Calculated properties

compound; symmetry; system; functional; result
PtAl; P4/mmm; (1 1 0)-oriented surface, 11.4 Å thin film; PBE; "mean distance to the nearest neighbour 2.615 Å; distance between the film's outermost nuclei 9.159 Å; shortest distance between two atoms 2.578 Å"
In3Sn; Cm; (0 1 0)-oriented surface, 11.0 Å thin film; PBEsol; "mean distance to the nearest neighbour 2.837 Å; distance between the film's outermost nuclei 8.231 Å; shortest distance between two atoms 2.809 Å"
rock-salt HfN; Fm-3m; (110) surface, 19.3 Å film; PBE; "mean distance to the nearest neighbour 2.229 Å; distance between the film's outermost nuclei 17.49 Å; shortest distance between two atoms 2.143 Å"
RbAlO2; Pna21; (010) surface, 8.0 Å film; PBE; "mean distance to the nearest neighbour 2.006 Å; distance between the film's outermost nuclei 7.044 Å; shortest distance between two atoms 1.682 Å"
Sr2MgB2S6; C2/m; (1 0 0)-oriented surface, 4.8 Å thin film; PBEsol; "mean distance to the nearest neighbour 2.078 Å; distance between the film's outermost nuclei 4.602 Å; shortest distance between two atoms 1.774 Å"
clinopyroxene magnesium metagermanate; C2/c; (0 0 1)-oriented surface, 7.6 Å thin film; PBEsol; "mean distance to the nearest neighbour 1.802 Å; distance between the film's outermost nuclei 6.454 Å; shortest distance between two atoms 1.709 Å"
Nb2W; Fmmm; (0 0 1)-oriented surface, 13.7 Å thin film; PBEsol; "mean distance to the nearest neighbour 2.740 Å; distance between the film's outermost nuclei 11.30 Å; shortest distance between two atoms 2.722 Å"
In3TeSeS; Cm; sheet, 1 layer; PBE+D3(BJ); "mean distance to the nearest neighbour 2.643 Å; height between the outermost atoms 5.894 Å; lattice constant a 4.084 Å; lattice constant b 21.05 Å"
titanium disilicide; -; (001)-oriented film, approx. thickness 9 Å, Hf instead of the outermost Ti; PBE; "mean distance to the nearest neighbour 2.581 Å; height between the outermost atoms 6.788 Å; distance from a replaced site to the nearest atom of the rest of the film 2.711 Å"
ZrO2; Pca21; (100) surface, 5.3 Å film; PBE; "mean distance to the nearest neighbour 2.018 Å; distance between the film's outermost nuclei 4.546 Å; shortest distance between two atoms 2.012 Å"
beta-tin-type InSb; I-4m2; (100) surface, 14.5 Å film; PBEsol; "mean distance to the nearest neighbour 2.979 Å; distance between the film's outermost nuclei 12.03 Å; shortest distance between two atoms 2.943 Å"
antifluorite diberyllium boride; Fm-3m; (1 1 1)-oriented surface, 13.2 Å thin film; PBE; "mean distance to the nearest neighbour 1.962 Å; distance between the film's outermost nuclei 11.53 Å; shortest distance between two atoms 1.929 Å"
Cd3S2Te; P-3m1; (11-20) surface, 6.0 Å film; PBE; "mean distance to the nearest neighbour 2.754 Å; distance between the film's outermost nuclei 4.370 Å; shortest distance between two atoms 2.686 Å"
CdHgTe2; R3m; (11-20)-oriented surface, 7.1 Å thin film; PBE; "mean distance to the nearest neighbour 2.814 Å; distance between the film's outermost nuclei 5.081 Å; shortest distance between two atoms 2.797 Å"
ZrWGe2Si2; Amm2; (010) surface, 9.5 Å film; PBE; "mean distance to the nearest neighbour 2.645 Å; distance between the film's outermost nuclei 7.641 Å; shortest distance between two atoms 2.506 Å"
CaHfIrZn; F-43m; (1 1 0)-oriented surface, 7.0 Å thin film; PBEsol; "mean distance to the nearest neighbour 2.729 Å; distance between the film's outermost nuclei 6.786 Å; shortest distance between two atoms 2.576 Å"
NaTaN2; R-3m; (11-20)-oriented surface, 9.3 Å thin film; r2SCAN; "mean distance to the nearest neighbour 2.082 Å; distance between the film's outermost nuclei 8.212 Å; shortest distance between two atoms 1.918 Å"
LiAg2Ga; Fm-3m; (1 1 0)-oriented surface, 4.5 Å thin film; PBE; "mean distance to the nearest neighbour 2.740 Å; distance between the film's outermost nuclei 2.917 Å; shortest distance between two atoms 2.704 Å"
tetragonal rutile vanadium dioxide; -; (0 0 1)-oriented surface, 7.0 Å thin film; PBEsol; "mean distance to the nearest neighbour 1.820 Å; distance between the film's outermost nuclei 5.593 Å; shortest distance between two atoms 1.758 Å"
CdHgZn3S5; R3m; (11-20) surface, 7.8 Å film; PBEsol; "mean distance to the nearest neighbour 2.316 Å; distance between the film's outermost nuclei 6.759 Å; shortest distance between two atoms 2.242 Å"
CdZn3S4; Amm2; (0 1 0)-oriented surface, 9.3 Å thin film; PBEsol; "mean distance to the nearest neighbour 2.244 Å; distance between the film's outermost nuclei 8.666 Å; shortest distance between two atoms 2.192 Å"
VCrAs2; Pmc21; (0 1 0)-oriented surface, 12.3 Å thin film; r2SCAN; "mean distance to the nearest neighbour 2.366 Å; distance between the film's outermost nuclei 10.51 Å; shortest distance between two atoms 2.294 Å"
Zn3SSe2; P3m1; (11-20) surface, 6.0 Å film; PBE; "mean distance to the nearest neighbour 2.367 Å; distance between the film's outermost nuclei 4.386 Å; shortest distance between two atoms 2.280 Å"
MoOS; P4/nmm; 2D form, layer number N = 1; PBE+D3(BJ); "mean distance to the nearest neighbour 2.251 Å; height between the outermost atoms 5.097 Å; lattice constant a 3.218 Å"
InGaP2; P3m1; (11-20) surface, 6.1 Å film; PBE; "mean distance to the nearest neighbour 2.407 Å; distance between the film's outermost nuclei 4.595 Å; shortest distance between two atoms 2.326 Å"
ScAgBr4; P2/m; sheet, 2 layers; PBE+D3(BJ); "mean distance to the nearest neighbour 2.678 Å; height between the outermost atoms 9.434 Å; mean spacing of the layers 6.218 Å"
Cd2AsCl; R3m; (11-20) surface, 8.8 Å film; PBEsol; "mean distance to the nearest neighbour 2.545 Å; distance between the film's outermost nuclei 7.755 Å; shortest distance between two atoms 2.505 Å"
LaCo2B2; I4/mmm; (100) surface, 7.1 Å film; PBEsol; "mean distance to the nearest neighbour 2.111 Å; distance between the film's outermost nuclei 5.483 Å; shortest distance between two atoms 1.904 Å"
BAs; P3m1; sheet, 4 layers; rev-vdW-DF2; "mean distance to the nearest neighbour 1.956 Å; height between the outermost atoms 11.12 Å; mean spacing of the layers 3.690 Å"
magnesium acetylide; I4/mmm; (0 0 1)-oriented surface, 14.1 Å thin film; PBE; "mean distance to the nearest neighbour 1.571 Å; distance between the film's outermost nuclei 12.55 Å; shortest distance between two atoms 1.259 Å"
MgCdTe2; R3m; (11-20)-oriented surface, 7.0 Å thin film; PBE; "mean distance to the nearest neighbour 2.780 Å; distance between the film's outermost nuclei 5.038 Å; shortest distance between two atoms 2.753 Å"
lead monoxide; P4/nmm; 2D form, layer count 3; rVV10; "mean distance to the nearest neighbour 2.362 Å; height between the outermost atoms 12.51 Å; mean spacing of the layers 5.052 Å"